Simulation summary

r²SCAN+rVV10 run on BaTbAgTe3 (Cmcm, #63), at 300 kelvin finished: lattice thermal conductivity (a) = 2.0 W/(m K), lattice thermal conductivity (b) = 0.99 W/(m K), lattice thermal conductivity (c) = 1.2 W/(m K)
r²SCAN + spin-orbit coupling run on CdO (P6_3mc, #186), hole transport (remark: The undoped crystal's own electrons and holes change the coefficient by 10 μV/K or more up to 10¹⁹ per cm³ at 300 K, up to 10²⁰ at 600 K and up to 10²⁰ at 900 K, and the second set's often at heavier doping and lower temperature too. Those values, of which some even have their sign reversed, hang on the gap, and on giving electrons and holes the same relaxation time. r2SCAN usually makes a gap too narrow. HSE06 gives these bands a gap of 1.03 eV) finished: Seebeck coefficient at 300 K (doping 1e+18 per cm³) = -117 μV/K, Seebeck coefficient at 300 K (doping 1e+19 per cm³) = 282 μV/K, Seebeck coefficient at 300 K (doping 1e+20 per cm³) = 242 μV/K, Seebeck coefficient at 300 K (doping 1e+21 per cm³) = 100 μV/K
r²SCAN and r²SCAN+rVV10 run on BSeF (R3m) (remark: signs depend on the cell's orientation) finished: electrons' part of the Pockels coefficient (r51) = 0.69 pm/V, electrons' part of the Pockels coefficient (r33) = 1.56 pm/V, electrons' part of the Pockels coefficient (r22) = 0.00 pm/V, electrons' part of the Pockels coefficient (r13) = 0.33 pm/V
DFT-r2SCAN run on CaSnGeO5 (C2/c) finished: strongest infrared line = 742 cm-1, strongest infrared line's intensity = 850 km/mol, total infrared intensity = 5219 km/mol, highest polar longitudinal frequency = 838 cm-1
DFT-r2SCAN run on sodalite-type Sr4Al6O12Te finished: mean phonon frequency (Sr) = 119 cm-1, mean phonon frequency (Al) = 503 cm-1, mean phonon frequency (O) = 468 cm-1, mean phonon frequency (Te) = 68 cm-1
r²SCAN+rVV10 run on CdSnSbP (I2_12_12_1, #24), at 300 kelvin finished: frequency below which heat is carried in 100 nm grains (50%) = 41 cm-1, frequency below which heat is carried in 100 nm grains (90%) = 101 cm-1
r²SCAN+U run on FeP2O6 (C2/c, #15) finished: nearest neighbours (P–O) = 1.47 Å, nearest neighbours (Fe–O) = 2.03 Å
r²SCAN+U+rVV10 run on Cr2O5 (Pmmn) finished: highest phonon frequency = 1118 cm-1, highest longitudinal phonon frequency at gamma = 1117 cm-1, mean phonon frequency = 441 cm-1, Debye temperature of the mean phonon frequency = 846 K, widest phonon gap = 161 cm-1, zero point energy = 82.0 meV/atom
r²SCAN + spin-orbit coupling run on Li8N2Te (I41md), electrons finished: Seebeck coefficient at 300 K (doping 1e+18 per cm³) = -595 μV/K, Seebeck coefficient at 300 K (doping 1e+19 per cm³) = -397 μV/K, Seebeck coefficient at 300 K (doping 1e+20 per cm³) = -206 μV/K, Seebeck coefficient at 300 K (doping 1e+21 per cm³) = -63 μV/K
HSE06 + spin-orbit coupling run on SrAg2F8 (I422, #97), n-type conduction finished: Seebeck coefficient at 900 K (doping 1e+18 per cm³) = -824 μV/K, Seebeck coefficient at 900 K (doping 1e+19 per cm³) = -625 μV/K, Seebeck coefficient at 900 K (doping 1e+20 per cm³) = -427 μV/K, Seebeck coefficient at 900 K (doping 1e+21 per cm³) = -228 μV/K
HSE06 + spin-orbit coupling run on Ge4Te3Se (R3m, #160), n-type conduction finished: Seebeck coefficient at 900 K (doping 1e+18 per cm³) = 98 μV/K, Seebeck coefficient at 900 K (doping 1e+19 per cm³) = -118 μV/K, Seebeck coefficient at 900 K (doping 1e+20 per cm³) = -176 μV/K, Seebeck coefficient at 900 K (doping 1e+21 per cm³) = -125 μV/K
r²SCAN+rVV10 run on Ba4ZrAs4 (P4_2/nmc, #137) finished: rms displacement along one axis at 0 K (Ba) = 0.044 Å, rms displacement along one axis at 0 K (Zr) = 0.038 Å, rms displacement along one axis at 0 K (As) = 0.048 Å
r²SCAN + spin-orbit coupling run on MgCd4O5 (I4/m), electrons (remark: The undoped crystal's own electrons and holes change the coefficient by 10 μV/K or more up to 10¹⁸ per cm³ at 600 K and up to 10¹⁹ at 900 K, and the second set's often at heavier doping and lower temperature too. Those values hang on the gap, and on giving electrons and holes the same relaxation time. r2SCAN usually makes a gap too narrow. HSE06 gives these bands a gap of 1.33 eV) finished: Seebeck coefficient at 900 K (doping 1e+18 per cm³) = -194 μV/K, Seebeck coefficient at 900 K (doping 1e+19 per cm³) = -203 μV/K, Seebeck coefficient at 900 K (doping 1e+20 per cm³) = -84 μV/K
DFT-r2SCAN run on MgCdSi2As4 (I-4, #82) finished: mean phonon frequency (Mg) = 243 cm-1, mean phonon frequency (Cd) = 100 cm-1, mean phonon frequency (Si) = 335 cm-1, mean phonon frequency (As) = 172 cm-1
DFT-r2SCAN run on TiSe (Pnma, #62) finished: mean phonon frequency (Ti) = 215 cm-1, mean phonon frequency (Se) = 172 cm-1
r²SCAN + spin-orbit coupling run on Cs5Nb2S4Cl9 (Immm), electrons (remark: The electrons are so heavy that they may hop rather than move in bands, which the calculation assumes) finished: Seebeck coefficient at 300 K (doping 1e+18 per cm³) = -701 μV/K, Seebeck coefficient at 300 K (doping 1e+19 per cm³) = -502 μV/K, Seebeck coefficient at 300 K (doping 1e+20 per cm³) = -302 μV/K, Seebeck coefficient at 300 K (doping 1e+21 per cm³) = -93 μV/K
r²SCAN + spin-orbit coupling run on DySBr (Pmmn, #59), n-type conduction finished: Seebeck coefficient at 600 K (doping 1e+18 per cm³) = -698 μV/K, Seebeck coefficient at 600 K (doping 1e+19 per cm³) = -501 μV/K, Seebeck coefficient at 600 K (doping 1e+20 per cm³) = -314 μV/K, Seebeck coefficient at 600 K (doping 1e+21 per cm³) = -156 μV/K
r²SCAN+rVV10 run on BiGaSe3 (P2_1/m, #11) (remark: has imaginary modes) finished: most imaginary phonon frequency = -13 cm-1, highest phonon frequency = 315 cm-1
DFT-r2SCAN run on HgGa4As4S (R3m), at 600 K finished: median free path (heat carriers) = 11 nm, median speed (heat carriers) = 2.1 km/s, median lifetime (heat carriers) = 5.5 ps
DFT-r2SCAN run on Sr6YSc(BO3)6 (R-3), at 600 K finished: lattice thermal conductivity = 1.1 W/(m K), isotopically pure lattice thermal conductivity = 1.1 W/(m K), lattice thermal conductivity in 100 nm grains = 1.1 W/(m K), lattice thermal diffusivity = 0.39 mm²/s, isochoric heat capacity = 2.86 MJ/(m³ K), heat capacity weighted anharmonic linewidth percent of frequency = 6.8
DFT-r2SCAN run on CdZnGe2P4 (I-4), at 300 K finished: frequency below which heat is carried in 100 nm grains (50%) = 66 cm-1, frequency below which heat is carried in 100 nm grains (90%) = 151 cm-1
DFT-r2SCAN run on Mg2SeS (P3m1) finished: static permittivity = 6.6
r²SCAN + spin-orbit coupling run on orthorhombic LaLuO3, hole transport finished: Seebeck coefficient at 300 K (doping 1e+18 per cm³) = 688 μV/K, Seebeck coefficient at 300 K (doping 1e+19 per cm³) = 491 μV/K, Seebeck coefficient at 300 K (doping 1e+20 per cm³) = 305 μV/K, Seebeck coefficient at 300 K (doping 1e+21 per cm³) = 153 μV/K
DFT-r2SCAN run on Ba2YInO5 (Cmc2_1, #36), at 600 kelvin finished: median speed (heat carriers along the worst direction) = 1.7 km/s, median lifetime (heat carriers along the worst direction) = 4.3 ps
DFT-r2SCAN run on Sr3CdIrO6 (R-3c, #167), at 600 kelvin finished: frequency below which heat is carried in 100 nm grains (50%) = 66 cm-1, frequency below which heat is carried in 100 nm grains (90%) = 209 cm-1
DFT-r2SCAN run on K4IrO4 (C2/m, #12), at 300 kelvin finished: lattice thermal conductivity = 1.6 W/(m K), isotopically pure lattice thermal conductivity = 1.6 W/(m K), lattice thermal conductivity in 100 nm grains = 1.4 W/(m K), lattice thermal diffusivity = 0.84 mm²/s, isochoric heat capacity = 1.90 MJ/(m³ K), heat capacity weighted anharmonic linewidth percent of frequency = 5.2
r²SCAN + spin-orbit coupling run on NbRuSb half-Heusler (remark: The undoped crystal's own electrons and holes change the coefficient by 10 μV/K or more up to 10¹⁸ per cm³ at 600 K and up to 10¹⁹ at 900 K, and the second set's often at heavier doping and lower temperature too. Those values, of which some even have their sign reversed, hang on the gap, and on giving electrons and holes the same relaxation time. HSE06 gives these bands a gap of 1.00 eV) finished: undoped Seebeck coefficient (300 K) = -365 μV/K, undoped Seebeck coefficient (600 K) = -159 μV/K, undoped Seebeck coefficient (900 K) = -97 μV/K
HSE06 + spin-orbit coupling run on Ba2(NO3)(OH)3 (P-62m, #189), hole transport finished: Seebeck coefficient at 900 K (doping 1e+18 per cm³) = 816 μV/K, Seebeck coefficient at 900 K (doping 1e+19 per cm³) = 618 μV/K, Seebeck coefficient at 900 K (doping 1e+20 per cm³) = 422 μV/K, Seebeck coefficient at 900 K (doping 1e+21 per cm³) = 237 μV/K
DFT-r2SCAN run on YB (R-3m, #166) finished: plasma energy = 4.2 eV, root mean square Fermi speed = 0.35 ×10⁶ m/s, coupling weighted logarithmic mean phonon energy = 20 meV, coupling weighted root mean square phonon energy = 29 meV, lambda times mean square phonon energy = 550 meV², phonon energy below which half of lambda lies = 18 meV
r²SCAN + spin-orbit coupling run on TaNiP (Pnma, #62), n-type conduction (remark: The undoped crystal's own electrons and holes change the coefficient by 10 μV/K or more up to 10²⁰ per cm³ at 300 K, up to 10²¹ at 600 K and up to 10²¹ at 900 K, and the second set's often at heavier doping and lower temperature too. Those values, of which some even have their sign reversed, hang on the overlap, and on giving electrons and holes the same relaxation time. r2SCAN can close a real gap. HSE06 gives these bands no gap) finished: highest power factor over relaxation time (300 K) = 17 ×10¹⁰ W/(m K² s), highest power factor over relaxation time (600 K) = 24 ×10¹⁰ W/(m K² s), highest power factor over relaxation time (900 K) = 14 ×10¹⁰ W/(m K² s)
DFT-r2SCAN run on Li5TaO5 (C2/m, #12) finished: highest polar longitudinal frequency = 828 cm-1
r²SCAN+U and HSE06 run on MgInCrO4 (P4122) finished: highest polar longitudinal frequency = 727 cm-1